According to r²SCAN+rVV10, SnSe2(0001) covered by Ga(001) has a shortest distance across of 2.47 Å and an interface dipole of -1.10 eV.
According to r²SCAN+rVV10, ZnGa2O4(100) covered by RuAl(100), fit 2 has a shortest distance across of 1.96 Å and an interface dipole of -0.666 eV.